Calculated properties

DFT (r2SCAN) gives NiSnBi [R-3m, rhombohedral] a lattice parameter along the a axis of 4.245 Å, a c-axis lattice parameter of 26.88 Å, a ρ of 9.176 g/cm3, a ⟨d_NN⟩ of 2.636 Å and a shortest interatomic distance d_min of 2.565 Å.